Computed values

r2SCAN run on S4 Ta1 W2 [#12] finished: near-Fermi-level density of states (DOS, window half-width ≈ 0.2 eV) = 0.340 states/eV per atom
HSE06 run on N1 Ru1 V3 [#221] finished: near-Fermi-level density of states (DOS, window half-width ≈ 0.2 eV) = 0.518 states/eV per atom